Calculated properties

With r2SCAN, we obtain for Sc3ZrN [P63/mmc] (remark: the magnetic order is undecided) a magnetic moment per atom of 0.33 μB/atom. Calculations on Sb4Te2S [R-3m, no. 166] with rev-vdW-DF2 yield a magnetic moment per atom of 0.00 μB/atom. Calculations on CoMnTiO4 [Imma] with r²SCAN+U yield a magnetic moment per atom of 0.29 μB/atom. With r2SCAN, we obtain for CrNiC [Pbcm, no. 57] a magnetic moment per atom of 0.00 μB/atom. Calculations on ZrAu2AsP [P3m1, no. 156] with r²SCAN+rVV10 yield a magnetic moment per atom of 0.00 μB/atom. With r2SCAN, we obtain for MgMn4Ge3 [P63/mmc, no. 194] a magnetic moment per atom of 0.91 μB/atom. Calculations on CoRh3O6 [R3m] with r2SCAN (remark: the magnetic order is undecided) yield a magnetic moment per atom of 0.00 μB/atom. With r2SCAN, we obtain for Ag(BF4)F [P4/n, no. 85] a magnetic moment per atom of 0.00 μB/atom.